Calculated properties

intermetallic FePt2Ga (space group I4/mmm) / SCAN+rVV10 / density of states N(E) averaged over approximately EF ± 0.2 eV 0.404 states/eV per atom / mean magnitude of the group velocity on the Fermi surface 5.438 10⁵ m/s / electron spin polarization in an energy window around EF -45.52 % / maximum local spin moment 3.227 μ_B
intermetallic Hf2Zr3Rh3 (100) surface (space group Immm), 5.1 Å thick / HSEsol / density of states N(E) averaged over approximately EF ± 0.2 eV 0.508 states/eV per atom
Ca3YZr2N6 (calcium yttrium zirconium nitride) (space group C2/m), (010) surface, 15.1 Å thick / DFT (LDA) / density of states N(E) averaged over approximately EF ± 0.2 eV 0.473 states/eV per atom
intermetallic TaNiGa (100) surface (space group I4mm), 11.4 Å thick / r²SCAN-L / density of states N(E) averaged over approximately EF ± 0.2 eV 0.747 states/eV per atom
Ti3MoNi2 (space group P4/mmm) / DFT-PBEsol / density of states N(E) averaged over approximately EF ± 0.2 eV 1.147 states/eV per atom / Hill shear modulus 49.34 GPa / aggregate Young's modulus Y (VRH) 135.1 GPa / elastic tensor component C11 244.2 GPa / elastic tensor component C12 163.6 GPa / elastic tensor component C13 119.3 GPa
Ca5Au4Ge (calcium gold germanide) (space group P4/mmm) / r²SCAN+SOC / density of states N(E) averaged over approximately EF ± 0.2 eV 0.549 states/eV per atom
Pt4Cu3Sn (space group I4/mmm) / hybrid DFT (HSE06) / density of states N(E) averaged over approximately EF ± 0.2 eV 0.254 states/eV per atom
NbCr2Se6 (niobium chromium selenide) (space group C2/m), 2D sheet, 2-layer / DFT (r2SCAN) / density of states N(E) averaged over approximately EF ± 0.2 eV 0.356 states/eV per atom / electron spin polarization in an energy window around EF 49.86 % / maximum local spin moment 2.841 μ_B
SrRh2As2 (strontium rhodium arsenide) (space group P21/c), (001) surface, 16.7 Å thick / N12 / density of states N(E) averaged over approximately EF ± 0.2 eV 0.402 states/eV per atom
intermetallic In5Sn (space group R32) / BEEF-vdW / density of states N(E) averaged over approximately EF ± 0.2 eV 0.498 states/eV per atom
intermetallic NbRh, (101)-oriented slab, thickness t ≈ 11 Å / optB86b-vdW / density of states N(E) averaged over approximately EF ± 0.2 eV 0.742 states/eV per atom
uranium arsenide (001) surface (space group Fm-3m), 11.4 Å thick / DFT (r2SCAN) / density of states N(E) averaged over approximately EF ± 0.2 eV 1.639 states/eV per atom / electron spin polarization in an energy window around EF 79.26 % / maximum local spin moment 2.455 μ_B
cubic double perovskite Ba2YMoO6 / DFT-PBEsol / density of states N(E) averaged over approximately EF ± 0.2 eV 0.334 states/eV per atom
Pr2Fe2O3Se2 (space group I4/mmm) / DFT-PBEsol (remark: doubtful) / density of states N(E) averaged over approximately EF ± 0.2 eV 2.173 states/eV per atom
intermetallic Y2ScAu (space group Imm2) / MS-B86bl / density of states N(E) averaged over approximately EF ± 0.2 eV 0.890 states/eV per atom / mean magnitude of the group velocity on the Fermi surface 2.925 10⁵ m/s
intermetallic Y5Ir4In (space group P4/mmm) / hybrid DFT (HSE06) (remark: doubtful) / density of states N(E) averaged over approximately EF ± 0.2 eV 0.299 states/eV per atom